Calculated properties

formula & space group & case & method & result \\
\hline
Sr₂AuAs & R-3m, no. 166 & - & DFT-PBEsol & formation energy from the elements -0.85 eV/atom \\
MgAg4Sn & F-43m & on the lattice of MgCu4Sn & DFT (LDA) & DOS near EF (about ±0.2 eV) 0.124 states/eV per atom \\
Rb₅AuI₄ & I4/mmm, no. 139 & +1.5% biaxial strain in the (001) plane, other dimensions held & DFT-PBEsol & strain energy per atom 1.867 meV per atom; average in-plane stress (σxx + σyy)/2 (tensile > 0) 0.403 GPa \\
TiTaWAl & F-43m, no. 216 & - & SOGGA & Poisson's ratio (Voigt–Reuss–Hill average) 0.349; longitudinal wave velocity of the polycrystalline aggregate 4.963 km s⁻¹; aggregate shear-wave velocity VS 2.388 km s⁻¹; Debye temperature derived from elastic moduli 317.2 K \\
TaAu & Pmmn, no. 59 & - & DFT-PBEsol & minimum optical phonon frequency ω_min at the Γ point (imaginary modes negative) 103.7 cm^-1; electron-phonon coupling strength λ 0.366; electron mean free path λ (300 K) 7.440 nm \\
TiZr3SSe7 & P3m1 & +1% biaxial strain in the (0001) plane, other dimensions held & DFT (LDA) & DOS near EF (about ±0.4 eV) 0.257 states/eV per atom; strain energy per atom 1.919 meV per atom; average in-plane stress (σxx + σyy)/2 (tensile > 0) 1.383 GPa \\
Ca₂AuSb & P4/mmm, no. 123 & - & DFT (LDA) & formation energy from the elements -0.90 eV/atom \\
Zr2Hf3Ir & R-3m & on the lattice of Zr2Ti3Ir & optB88-vdW & DOS near EF (about ±0.2 eV) 0.794 states/eV per atom \\